* BaSr2Ca2Te5 [No. 12]: DFT-PBEsol static permittivity 12.5
* Y2SSe2 [No. 12]: DFT-PBEsol static permittivity 17.8